Nb diffusion in bulk hcp Ru
functional: PBEsol
remark: the same calculation in r2SCAN missed its lab check
energy penalty for substitutional occupancy by Nb relative to its most stable state there: 0.00 eV
E(Nb_Ru + V_Ru pair) − E(most stable Nb state there): 2.90 eV

bare MgO(100) slab, recoil ejection of Mg from the surface, PKA: Mg, 5 Mg-O bonds to the surface, depth 0.04 Å below the highest atom, polar angle 25° from the outward normal, random unblocked azimuth, 1.41 nm² cell, 0 K
functional: r²SCAN molecular dynamics
remark: not checked against measurements
estimated outward translational energy of the desorbed Mg atom after a recoil of 16.2 eV: 0.35 eV
estimated outward translational energy of the desorbed Mg atom after a recoil of 17.59 eV: 2.07 eV

Al adatom on Zn(0001)
functional: transition-state theory on RPBE with r²SCAN+rVV10's prefactor
remark: the same calculation in r2SCAN+rVV10 missed its lab check on barriers; the search for paths was incomplete; a saddle lies slightly off the traced path; only a scale, as the barrier is under 3 kT
surface-diffusion hop rate per path, lowest-barrier direction, 25 °C: 1.3e+12 s⁻¹
surface-diffusion hop rate per path, lowest-barrier direction, 100 °C: 1.5e+12 s⁻¹
surface-diffusion hop rate per path, lowest-barrier direction, 250 °C: 1.7e+12 s⁻¹
surface-diffusion hop rate per path, lowest-barrier direction, 400 °C: 1.9e+12 s⁻¹

In-Ga-Zn oxide (amorphous, 1:1:2 metal atomic ratio), Ga atom (with a share of the trapped electrons; neighbours O at 1.88, 1.89 and 1.90 Å; nearest metal In at 2.67 Å; 1.61 Å from the defect) at an O vacancy (charge 0; the missing O was bonded to 1 In, 1 Ga and 2 Zn; nearest metals Ga at 1.6 Å, In at 1.6 Å, Zn at 2.7 Å, Zn at 2.9 Å and Ga at 3.1 Å)
functional: LAK on r²SCAN geometries
remark: such values missed their lab check; a learned potential made the glass; the sign means little, as η is near 1
C_Q(⁷¹Ga): -15.2 MHz
quadrupolar asymmetry: 0.79

In-Ga-O in the amorphous phase (In:Ga at. ratio 1:2), Ga atom (bonded to 5 O; 2.84 Å from the defect) at an O vacancy holding one H (charge +1; as H on metal; the missing O was bonded to 1 In and 2 Ga; nearest metals Ga at 1.9 Å, In at 2.3 Å, Ga at 2.5 Å, Ga at 2.8 Å and Ga at 3.5 Å)
functional: r²SCAN
remark: not checked against measurements; a learned potential made the glass; without the cell's charged background, about 0.2 eV higher per unit of positive charge; with the core hole its sign may differ
initial-state chemical shift of the Ga 1s binding energy from its mean in the defect-free film: -0.26 eV
change in the atom's initial-state Ga 1s binding energy on introducing the defect: 0.06 eV

bare (-111) surface of monoclinic HfO2, N atom (bonded to H, N and C) of intact adsorbed benzotriazole, adsorbed at a surface density of 0.76 × 10¹⁴ per cm²
functional: r²SCAN ΔSCF on r²SCAN+rVV10 geometries
remark: not checked against measurements; at best metastable, as a reacted form is lower
core-level N 1s binding-energy shift (relative to N bonded to H, C and N in gaseous benzotriazole): 0.79 eV
initial-state part of the N 1s shift (relative to N bonded to H, C and N in gaseous benzotriazole): 2.05 eV
final-state (screening) part of the N 1s shift (relative to N bonded to H, C and N in gaseous benzotriazole): -1.26 eV

In-doped anatase TiO2 with 2 In substituting for Ti and 1 oxygen vacancy per 8 formula units, minimum-energy configuration among those examined, symmetry P1, at zero applied stress, ideal anatase axes ordered a ≤ b
functional: LDA
remark: the same calculation in r2SCAN+rVV10 missed its lab check; the anatase cell is probably only metastable; the anatase cell may be better seen as another phase, as it has trigonal-prismatic sites; the anatase cell is partly reconstructed
soft-mode wavenumber along a: 306 cm⁻¹
soft-mode fraction of the ionic dielectric tensor component ε_ion,bb: 0.15

the aqueous cleavage of the Hf-N bond of HfF3-NHHf(OH)3 (a cluster model of the oxidised surface of a nitride of Hf) by H2O2 (keeping its O-O bond), 3 further explicit waters, etchant at 1 mol/L, a path on which the metal first binds the new group
functional: r²SCAN-D4/SMD//B3LYP-D4
remark: this method missed its lab check; the metal has fewer neighbors than in many solids, so may react far more easily than its film; the metal may hold too few waters; ωB97M-V's barriers on metals are below measured ones; forms with a further bridge, which can be much lower, were left out
overall free-energy barrier ΔG‡ (25 °C, largest climb from the reactants or any earlier minimum): 64.1 kJ/mol
common logarithm of the transition-state theory (TST) rate per bond per second in 1 molar etchant at 25 °C: 1.6

GaP, silicon-silicon pair (SiGa–SiGa), charge 0, Cs symmetry, local vibrational mode: the highest of 6, shared by the defect's Si and Si
functional: RPBE at r²SCAN's lattice
remark: the structure may be metastable in r2SCAN
harmonic wavenumber for a supercell of 64 lattice sites with single-k-point sampling: 514 cm⁻¹

BN [F-43m, cubic], B primary knock-on atom (PKA), primary knock-on atom with 4 bonds to N, initial velocity along [0.27 -0.77 1], 48° from head-on with a bonded neighbor, aimed 0.6 Å wide of the B atom 2.5 Å ahead, 184-atom system at 0 K
functional: r²SCAN molecular dynamics
peak kinetic energy of the most energetic secondary recoil for a primary recoil of 74 eV: 14.3 eV
peak kinetic energy of the most energetic secondary recoil for a primary recoil of 88.7 eV: 22.6 eV
peak kinetic energy of the most energetic secondary recoil for a primary recoil of 106 eV: 24.2 eV
peak kinetic energy of the most energetic secondary recoil for a primary recoil of 117 eV: 20.6 eV
peak kinetic energy of the most energetic secondary recoil for a primary recoil of 128 eV: 20.1 eV

reaction SiCl4* → SiCl3* + Cl* on Ni/Si-terminated NiSi(111) precovered with 1.9 (EtCp) per nm², simulation cell of 1.54 nm² in the surface plane
functional: optB88-vdW//rev-vdW-DF2
remark: the same calculation in rev-vdW-DF2 missed its lab check on clean surfaces' barriers
ETS − EIS, with the adsorbed reactant as initial state: 0.54 eV
transition-state energy relative to the gas-phase reactant: -0.08 eV

2D SnGeSe2 (SnS prototype), top Ge+Se, bottom Sn+Se, structural relaxation initialized in a polar state
functional: r²SCAN
remark: not checked against measurements
lattice constant along the armchair (AC) axis: 4.748 angstrom
lattice parameter (zigzag): 3.931 angstrom
thickness d (outermost atomic plane to outermost atomic plane): 2.78 angstrom
polar displacement of the metal atoms along the armchair direction: 0.578 angstrom
2D polarization (in-plane): 441 pC/m
change in electrostatic potential from the vacuum below to the vacuum above: -0.387 V

AlN, zirconium-zinc pair (ZrAl–ZnAl), charge 0, atom: Zr with 4 N at 2.01 to 2.05 Å, part of the defect
functional: HSE06 ΔSCF on r²SCAN geometries
remark: such values missed their lab check, which had only other elements
Zr 3d core-level binding energy shift relative to substitutional Zr on the Al site in charge state +1: -0.66 eV

[Mo(C5H7O2)(H2O)4]²⁺ complex in water, octahedral, quartet, ligand bound by 2 carbonyl O; ligand, in any protonation state: acetylacetonate
functional: ωB97M-V/SMD//B3LYP-D4 with no outer waters
q_IAO(Mo): 1.53 e
intrinsic atomic orbital charge on the acetylacetonate ligand: -0.35 e
mean IAO partial charge on the H₂O ligands: 0.20 e
most positive IAO partial charge among the hydrogen atoms: 0.449 e
Mo atomic spin density: 2.83

Ti(CH3)Cl3* + Si* → SiCl* + Ti(CH3)Cl2* on Ti5Si3(0001) (mixed Si/Ti termination)
functional: RPBE//rev-vdW-DF2
remark: this method puts whole depositions too far uphill; the program warned about an electronic state
reaction energy at infinite separation of the adsorbed species: -0.36 eV

aqueous acid–base equilibrium [Mn(C3H2O4)(H2O)4] ⇌ H⁺ + [Mn(C3H2O4)(OH)(H2O)3]⁻, ligand, in any protonation state: malonate
functional: PBE0-D3(BJ)/SMD//B3LYP-D4 with no outer waters and a literature proton hydration energy
remark: the same calculation in ωB97M-V/SMD missed its lab check; the method's mean absolute error on like measurements is 4.1 log units
pK_a at 25 °C: 15.8